First-principles data

LDA on r²SCAN+rVV10 geometries gives a t-HfO2 (101) slab in vacuum (P42/nmc, 6 cation layers) (indexed on a 3.6 × 3.6 × 5.2 Å cell, 1×2 cell, bare, doped with 2 Y for Hf and 1 O vacancy per 89 Å² cell, dopants in the outermost cation layer) (remark: not checked against measurements; the doped film is only metastable) a doping reaction energy (reactant: bixbyite Y2O3, by-product: monoclinic HfO2) of -0.853 eV per Y and a dopant-induced shift in the vacuum-level step ΔE_vac (dopant side minus far side) of -0.15 eV.
r²SCAN+rVV10 predicts that a t-ZrO2 (101) slab in vacuum (P42/nmc, 6 cation layers) (Y one cation layer below the outermost, 2 Y-for-Zr substitution and 1 missing O per 45 Å² cell, nothing adsorbed, axes of the 3.6 × 3.6 × 5.2 Å cell) (remark: not checked against measurements) has a doping reaction energy (reactant: bixbyite Y2O3, by-product: monoclinic ZrO2) of -0.547 eV per Y and a dopant-induced shift in the vacuum-level step ΔE_vac (dopant side minus far side) of -1.03 eV.
r²SCAN on r²SCAN+rVV10 geometries gives an unsupported 7-cation-layer slab model of the (0001) surface of α-Al2O3 (corundum, R-3c) (indexed on a 4.8 × 4.8 × 13.0 Å cell, 2×2 cell, bare, doped with 1 Y for Al per 78 Å² cell, dopants in the middle layers) (remark: not checked against measurements) a solution energy (taking up bixbyite Y2O3 and giving off corundum) of 2.740 eV per Y and a magnitude of the doping-induced change in the vacuum-level step of 0.39 eV.
PBEsol on r²SCAN+rVV10 geometries predicts that a vacuum-separated Hf0.5Zr0.5O2 (100) slab containing 6 cation planes and constructed from the non-centrosymmetric orthorhombic structure (space group Pca2_1) (polar axis c, Hf and Zr in alternate planes, 1×2 cell, bare, doped with 2 Y for Hf and 1 O vacancy per 51 Å² cell, dopants in the outermost cation layer at the face with the lower vacuum level before doping) (remark: not checked against measurements; the doped film is only metastable) has a doping reaction energy (reactant: bixbyite Y2O3, by-product: monoclinic HfO2) of 0.082 eV per Y and a doping-induced shift in the vacuum-level offset (high-E_vac side minus low-E_vac side, as assigned before doping) of 1.17 eV.